Simulation summary

crystal & space group & system & theory & remark & specific surface energy [J m-2] \\
\hline
WTi(010) slab & Cmmm, orthorhombic & film thickness 9.0 Å & EAM (force field) & - & 1.93 \\
ordered InAs0.5Sb0.5(11-20) slab & P3m1, trigonal & film thickness 8.9 Å & DFT-LDA & doubtful: it includes the strain energy of another functional's geometry & 0.48 \\
vanadium(II) fluoride(001) slab & P4_2/mnm, tetragonal & film thickness 8.2 Å & SevenNet-l3i5 (machine-learned potential) & - & 1.03 \\
Mg2Sc & P63/mmc & (10-10) surface, 5.5 Å film & DFT (PBEsol) & - & 0.92 \\
VTiSi2(100) slab & Immm, orthorhombic & film thickness 5.1 Å & RPBE & doubtful: it includes the strain energy of another functional's geometry & 1.54 \\
w-boron nitride(10-10) slab & P6_3mc, hexagonal & film thickness 19.9 Å & r2SCAN meta-GGA & doubtful: it includes the strain energy of another functional's geometry & 2.14 \\
Ni3Sb & Pmmn & (100) surface, 4.3 Å film & MACE-MPA-0 (machine-learned potential) & - & 1.13 \\
ordered In0.4Al0.6As0.8Sb0.2(11-20) slab & R3m, rhombohedral & film thickness 6.4 Å & DFT (PBE) & - & 0.54 \\
InGa2N3(10-10) slab & P-3m1, trigonal & film thickness 8.0 Å & DFT (PBEsol) & - & 2.17 \\
PbAu2Na2Ge(010) slab & Cm, monoclinic & film thickness 6.9 Å & PET-OMat-S (machine-learned potential) & - & 0.45 \\
Pb3SeTe2 & P-3m1 & (10-10) surface, 15.5 Å film & DFT (PBEsol) & - & 0.43 \\
C49 TiSi2 & Cmcm & (001) surface, 5.4 Å film & DFT (PBE) & - & 1.70 \\
In3PSb2(100) slab & I-4m2, tetragonal & film thickness 9.1 Å & PBE+D3(BJ) & doubtful: it includes the strain energy of another functional's geometry & 0.58 \\
L12 Fe3Pt & Pm-3m & (111) surface, 6.5 Å film & SevenNet-0 (machine-learned potential) & - & 1.36 \\
NiCoFe(11-20) slab & P3m1, trigonal & film thickness 4.9 Å & PET-OMat-S (machine-learned potential) & - & 2.36 \\
Sn8AuNi(010) slab & C222, orthorhombic & film thickness 17.1 Å & PET-OMat-S (machine-learned potential) & - & 0.29 \\